We ran r2SCAN+rVV10 on a freestanding (101)-oriented tetragonal HfO₂ (P42/nmc) thin film with a thickness of 5 cation layers (indexed with a = 3.6 Å, b = 3.6 Å, c = 5.2 Å, 2 × (O → NH) per 45 Å² on each surface) (remark: not checked against measurements) and found that its parent bulk phase energy with the monoclinic (P21/c) bulk set to zero is 127.8 meV per cation. When a freestanding (101)-oriented tetragonal Hf₀.₅Zr₀.₅O₂ (P42/nmc) thin film with a thickness of 5 cation layers (hkl relative to a 3.6 Å × 3.6 Å × 5.2 Å cell, alternating Hf and Zr cation planes, each surface covered with 3 H₂O per 45 Å² cell) is calculated with one-shot HSE06 on r2SCAN+rVV10 orbitals and geometries (remark: not checked against measurements), the parent bulk phase energy with the monoclinic (P21/c) bulk set to zero is 125.9 meV per cation. When a free-standing ZrO₂ slab (parent phase: polar orthorhombic Pca21, orientation: (001), cation layers: 6) (polar axis along c, 2 × (O → 2 F) per face per 27 Å² cell, face polarity as cut) is calculated with PBEsol on r2SCAN+rVV10 geometries (remark: not checked against measurements), the parent bulk phase energy with the monoclinic (P21/c) bulk set to zero is 52.3 meV per cation.